HSE06 hybrid DFT run on trigonal Te (space group P3121), interstitial Mo (remark: a lower state may be missing; a charge may not be stable; a further charge may be stable; this method missed its lab check) finished: max. stable charge state q = 2 e, lowest value of q among the stable charge states = -2 e
HSE06 ΔSCF on r2SCAN+rVV10 geometries run on α-cristobalite SiO₂(101) with 4.9 Q³ silanols/nm², C atom (in C12H14Hf; bonded to 3 H and C; one of 2 alike) of the adsorbed product of the step O-Hf(MeCp)2(OMe)* + H → O-Hf(MeCp)2* + MeOH (earlier: Hf(MeCp)2Me(OMe) binds at O-H and loses Me as CH4), coverage 0.61 per nm² (remark: its lab check passed, but had no case like this; the product may have lower forms) finished: C 1s XPS peak position on a binding-energy scale zeroed at the adsorbate-free surface's vacuum level and calibrated with one measured line = 290.22 eV
r2SCAN meta-GGA run on InGaZnO₄ in the amorphous phase, Ga atom (bonded to 4 O; 3.38 Å from the defect) at interstitial H (charge -1; as a hydroxyl; nearest metals Zn at 2.4 Å, Zn at 2.6 Å, In at 2.8 Å, In at 2.8 Å and In at 2.9 Å) (remark: not checked against measurements; a learned potential made the glass; it may ionize in a larger cell; metals trap two of the electrons, and in HSE06 such forms are almost never as stable as charge +1; without the cell's charged background, about 0.2 eV higher per unit of positive charge; with the core hole its sign may differ) finished: Ga 1s XPS binding energy shift (initial-state approximation) referenced to the mean of all Ga sites in the defect-free film = -0.18 eV, Ga 1s binding energy shift in the initial-state approximation, relative to the same atom without the defect = 0.20 eV
scalar-relativistic LDA run on single gas-phase pair of neutral F and In atoms, lowest electronic state found, relative to the separate atoms (remark: not checked against measurements) finished: E_int at R = 0.2 Å = 8180.1 eV, E_int at R = 0.25 Å = 5035.6 eV, E_int at R = 0.3 Å = 3295.4 eV, E_int at R = 0.35 Å = 2280.4 eV, E_int at R = 0.4 Å = 1641.7 eV, E_int at R = 0.45 Å = 1197.5 eV
r2SCAN-D4//ωB97X-D3(BJ) run on ScCl₂ → ScCl + Cl (gas phase) (remark: not checked against measurements; a ground state's spin is unsure) finished: bond cleavage energy at 0 K = 5.08 eV
r2SCAN + harmonic transition-state theory run on an extra O atom in amorphous Ti35Al15N50, mean over cells, no tunneling (remark: not checked against measurements; the glass itself settled at a saddle, which makes this unsure; a most stable site has a host atom moved to another place, and a lower one may have been missed; leaves out a cell with no converged saddle; for H in metallic glasses such barriers are mostly above the measured ones; a learned potential made the glass; may be off by several orders of magnitude) finished: log10 of the diffusion coefficient in m²/s at 25 °C = -63.2, log10 of the diffusion coefficient in m²/s at 100 °C = -51.8, log10 of the diffusion coefficient in m²/s at 400 °C = -31.6
HSE06 + one-dimensional multiphonon theory run on alpha-Al2O3 (space group R-3c), interstitial Au, net spin 0 μB at charge +1 and 1 μB at charge 0, in a metastable form at charge +1 (remark: one charge is never the lowest (negative U); from an extrapolated curve; other routes probably dominate; such values missed their lab check badly, and real capture can be far faster) finished: electron capture cross section by direct multiphonon emission at room temperature for the defect in charge state +1 = 7e-15 cm², electron capture cross section by direct multiphonon emission at 150 K for the defect in charge state +1 = 5.2e-15 cm², electron capture cross section by direct multiphonon emission at 450 K for the defect in charge state +1 = 1.2e-14 cm², electron capture coefficient C_n at room temperature by direct multiphonon capture, initial charge state +1 = 1.3e-07 cm³/s, thermal activation energy of σ_n near 300 K, electron capture at q = +1 = 0.03 eV
HSE06 ΔSCF on r2SCAN geometries run on β-Si3N4 (space group P63/m), Hf on Si's site next to a vacancy of N, charge +1, on the N site with 3 Si at 1.73 Å, atom: Si with 3 N at 1.71 to 1.78 Å, 1.8 Å from the defect (remark: such values missed their lab check; the frozen core may make Si's shifts 10 to 20% too large) finished: Si 2p binding energy shift with respect to the pristine bulk = 0.46 eV
transition-state theory on optB88-vdW//r2SCAN+rVV10 run on disordered RuO2 layer on Ru(0001), with 3.8 OH per nm² (a model of ruthenium's native oxide), reaction [C6H6N]* + Ru(tmm)(CO)3 → [C6H6N]Ru(tmm)(CO)2* + CO (Ru(tmm)(CO)3 = tricarbonyl(trimethylenemethane)ruthenium) at a full inhibitor layer of aniline (bound by aniline + OH* → C6H6N* + H2O; 3.8 per nm²), less one molecule per cell,, 1.57 nm² cell, gas at 10 Pa (remark: not checked against measurements; a spectator ligand has slipped on or left its metal; from a constrained structure, not a true saddle; its electronic state is in doubt; one patch of a glass that a learned potential made; the true top may be higher; with estimated vibrations) finished: log10 of the net rate per site in s⁻¹ at 150 °C, ignoring competing reactions = -20.7, log10 of the net rate per site in s⁻¹ at 250 °C, ignoring competing reactions = -16.9, log10 of the net rate per site in s⁻¹ at 350 °C, ignoring competing reactions = -14.4
B2GP-PLYP-D3(BJ)//ωB97X-D3(BJ) run on gas-phase dissociative ionization e⁻ + (SiMe2OMe)2O → (CH3)2SiOSi(CH3)2OCH3⁺ (rearranged) + OCH3 + 2 e⁻, parent molecule: 1,3-dimethoxytetramethyldisiloxane (remark: not checked against measurements) finished: reaction threshold energy from thermochemistry at 0 K = 9.97 eV
RPBE//r2SCAN+rVV10 run on otherwise uncovered Si(001)-2×1 surface, one P atom buried just below the reacting site, reaction H* + H* → H2(g) (recombinative desorption) at neighbouring atoms of two dimers in one row (Si-H and Si-H), 2.36 nm² cell (remark: r2SCAN+rVV10 missed its lab check on barriers; a bare dimer is flat rather than buckled in some state; its electronic state is in doubt) finished: barrier height = 2.40 eV, reverse barrier from the adsorbed products = 0.18 eV
transition-state theory on rev-vdW-DF2//r2SCAN+rVV10 run on clean tungsten (110) surface, reaction [C2H5O]* + Ru(tmm)(CO)3 → [C2H5O]Ru(tmm)(CO)2* + CO (Ru(tmm)(CO)3 = tricarbonyl(trimethylenemethane)ruthenium) at a full inhibitor layer of ethanol (bound by EtOH → C2H5O* + ½ H2; 6.7 per nm²), 1.48 nm² cell, gas at 10 Pa (remark: not checked against measurements; from a constrained structure, not a true saddle; the final products' energy is unknown; with estimated vibrations) finished: log10 of the net rate per site in s⁻¹ at 150 °C, ignoring competing reactions = -63.9, log10 of the net rate per site in s⁻¹ at 250 °C, ignoring competing reactions = -52.5, log10 of the net rate per site in s⁻¹ at 350 °C, ignoring competing reactions = -44.6
r2SCAN on r2SCAN+rVV10 geometries run on non-crystalline HfO₂ carrying 6.7 OH per nm² of surface, C atom (bonded to 3 H and N; one of 6 alike) of intact adsorbed HfCp(NMe2)3, coverage 0.84 per nm² (remark: one small patch, and a learned potential made the glass; at best metastable, as a reacted form is lower; a bond of the surface opens) finished: initial-state Bader charge of C (no core hole) = 0.41 e, final-state partial charge on C from Bader analysis, including the charge of the core hole = -0.76 e, core-hole-induced increase in the adsorbate's Bader electron count (overestimates CT) = 0.12, spread of the C 1s initial-state shifts across like atoms (highest minus lowest) = 0.52 eV
PBEsol + Boltzmann transport with a constant mean free path run on Sc9Ni5Ge8 (space group Immm), r2SCAN structure, axes a < b < c (remark: the same calculation in r2SCAN missed its lab check; may not be converged; so anisotropic that a polycrystal's value can lie far from the mean) finished: Hall carrier concentration n_H at 295 K (from the magnitude of the mean R_H) = 2.37 ×10²² cm⁻³, Hall mobility at 295 K normalized to a 1 nm mean free path = 1.01 cm² V⁻¹ s⁻¹
LAK on r2SCAN geometries run on In₂O₃ in the amorphous phase, O atom (bonded to 3 In; 3.15 Å from the defect) at an O vacancy (charge +2; the missing O was bonded to 3 In; nearest metals In at 2.2 Å, In at 2.4 Å, In at 2.6 Å, In at 3.2 Å and In at 3.6 Å) (remark: such values missed their lab check; a learned potential made the glass) finished: NQCC C_Q for ¹⁷O = 5.61 MHz
r2SCAN meta-GGA run on a-In-Zn-O (cation ratio In:Zn = 2:1), O atom (bonded to 3 In and 1 Zn; 3.62 Å from the defect) at an O vacancy holding one H (charge -1; as H on metal; the missing O was bonded to 3 In; nearest metals In at 1.5 Å, In at 2.1 Å, In at 2.4 Å, Zn at 2.4 Å and In at 3.6 Å) (remark: such values missed their lab check; a learned potential made the glass; it may ionize in a larger cell; metals trap two of the electrons, and in HSE06 such forms are almost never as stable as charge +1; includes a lasting rearrangement of the glass) finished: NQCC C_Q for ¹⁷O = 2.88 MHz, EFG asymmetry parameter η = 0.66